Calculated properties

compound; theory; remark; result
Pb (001)/LaAlO3 (10−14) interface; r2SCAN+rVV10; this method failed a lab check: a work of adhesion's change between two substrates; "work of separation 0.48 J/m²; work of adhesion (at most twice the metal's surface energy) 0.48 J/m²; contact angle 88 degrees"
Y2GeO5 (10-1) [C2/c] deposited on KBr (100) [Fm-3m]; r2SCAN+rVV10; -; "work of separation 0.73 J/m²; shortest distance across 2.55 Å; interface dipole 1.26 eV"
Pnma TiSi(001) on P42/mnm MgF2(110); r2SCAN+rVV10; this method failed a lab check: work of separation; work of separation 0.98 J/m²
P-6m2 WN(0001) on P4/mmm PdHg(110); r2SCAN+rVV10; -; "work of separation 3.40 J/m²; shortest distance across 2.59 Å; contact potential 0.73 eV"
Pnma NaMgF3(010) on F-43m ZnSe(110); r2SCAN+rVV10; -; "work of separation 0.30 J/m²; shortest distance across 1.96 Å; interface dipole -0.85 eV"
Tl(0001) on Pt-ended PtCoO2(0001) (delafossite structure); r2SCAN+rVV10; -; "work of separation 3.48 J/m²; work of adhesion (at most twice the metal's surface energy) 0.94 J/m²; contact angle 0 degrees; spacing 2.33 Å"
Co2MnAl (100) [Fm-3m] deposited on SrS (100) [Fm-3m]; r2SCAN+rVV10; this method failed a lab check: work of separation; work of separation 1.07 J/m²
Ga4GeO8 (20-1) [C2/m] deposited on CaCd2Sb2 (0001) [P-3m1]; r2SCAN+rVV10; -; "work of separation 0.47 J/m²; shortest distance across 2.31 Å; interface dipole 1.16 eV"
W (110)/Sn-terminated Ti2SnC (0001) interface; r2SCAN+rVV10; -; "work of separation 3.52 J/m²; work of adhesion (at most twice the metal's surface energy) 3.52 J/m²; contact angle 96 degrees; spacing 2.36 Å"
Ti2AlN (0001) [P63/mmc] deposited on KAs (010) [P212121]; r2SCAN+rVV10; this method failed a lab check: work of separation; work of separation 1.92 J/m²
BaMg2As2 (0001) [P-3m1] deposited on Sc2Se3 (001) [Fddd]; r2SCAN+rVV10; -; "work of separation 0.67 J/m²; shortest distance across 2.54 Å; interface dipole -0.75 eV"
V5Si3 (110) [I4/mcm] deposited on InGaP2 (100) [P-4m2] [zincblende (110)]; r2SCAN+rVV10; this method failed a lab check: work of separation; work of separation 2.77 J/m²